Calculated properties

* Sr$_2$CaO$_3$ in P$\bar{3}$m1, fluorine incorporated on the oxygen sublattice (F$_{\mathrm{O}}$) (next to 3 Ca and 3 Sr), under -2.4% of biaxial strain in the (0001) plane ({111} on the underlying cubic axes), 1 in 12: PBE+D3 (remark: doubtful) total spin moment per cell 0.386 μB, highest spin moment of any atom 0.049 μB
* PbAl$_2$SnO$_6$ in R3, neutral aluminum vacancy (V$_{\mathrm{Al}}$) (site 2 of 2), 40-atom cell: PBEsol total spin moment per cell 0.926 μB, highest spin moment of any atom 0.074 μB